Calculated properties

crystal & symmetry & case & method & remark & result \\
\hline
Ga$_{2}$InP$_{3}$ & I$\bar{4}$m2, No. 119 & P = 2 GPa & PET-MAD-S 1.6 (machine-learned potential) & - & lowest zone-centre optic mode frequency (negative when imaginary) 73.64 1/cm; lattice thermal conductivity (κ$_{xx}$ + κ$_{yy}$ + κ$_{zz}$)/3 at 300 K 51.21 W/(m K); lattice thermal conductivity perpendicular to the c axis at 300 K 58.56 W/(m K); isotopically pure lattice thermal conductivity κ$_{pure}$ at 300 K, averaged over x, y and z 53.78 W/(m K) \\
Zr2MoPd & P4/mmm & - & DFT (PBEsol) & - & lowest zone-centre optic mode frequency (negative when imaginary) 96.92 1/cm; ρ$_{ab}$ (phonon-limited, 300 K) 22.91 uOhm cm; c-axis ρ$_{e}$-ph at 300 K 23.15 uOhm cm; λ$_{ep}$ 0.430; electronic MFP λ$_{e}$ (T = 300 K) 6.853 nm \\
HgZn3Se2Te2 & R3m & +1% uniaxial strain along [1-100] & MACE-MPA-0 (machine-learned potential) & - & lowest zone-centre optic mode frequency (negative when imaginary) 25.08 1/cm \\
Sr2LuFeO6 & Fm-3m & - & DFT (PBEsol) & not the ground state & lowest zone-centre optic mode frequency (negative when imaginary) -120.6 1/cm \\
CdSn2Se2Te & P3m1 & - & DFT (PBEsol) & - & lowest zone-centre optic mode frequency (negative when imaginary) 55.43 1/cm \\
SnCuRuMg & F$\bar{4}$3m, No. 216 & - & PET-OMat-S (machine-learned potential) & - & lowest zone-centre optic mode frequency (negative when imaginary) 111.7 1/cm \\
MgCd3S4 & P-43m & -2.4% biaxial strain in the (001) plane, other dimensions held & PET-OMat-S (machine-learned potential) & - & lowest zone-centre optic mode frequency (negative when imaginary) 49.49 1/cm \\
Rh$_{3}$Sc$_{2}$Ca & P4/mmm, No. 123 & - & PET-OMat-S (machine-learned potential) & - & lowest zone-centre optic mode frequency (negative when imaginary) 79.34 1/cm \\